Calculated properties

Al2Mo4O9 (P-3c1); r2SCAN+U; computed Eg: 3.5 eV
Mn2V3O8 (P63); r2SCAN+U; computed Eg: 0.6 eV
InSi6 (R3); r²SCAN; computed Eg: 0.0 eV
NaTi3N4 (R-3m); r²SCAN; computed Eg: 0.0 eV
Zn2FeScO5 (Pbam); r2SCAN+U; computed Eg: 2.5 eV
Fe2MoO6 (P2_1/c); r2SCAN+U; computed Eg: 2.5 eV
Cr4Zr3Se12 (P3); r2SCAN+rVV10; computed Eg: 0.0 eV
Ba3PdSe4 (Pmmm); HSE; computed Eg: 0.0 eV